[optB88-vdW//r2SCAN+rVV10] methylated a-SiO2 (SiOCH model) with 2.8 Si-CH3 and 1.4 OH per nm², reaction O-H* + SiH3Cl → O-SiH3* + HCl, 1.45 nm² periodic slab model (remark: r2SCAN+rVV10 missed its lab check on barriers; one patch of a glass that a learned potential made; the slab may have a lower form): activation barrier from the adsorbed state = 1.12 eV, ΔE‡ relative to the separated reactants = 0.54 eV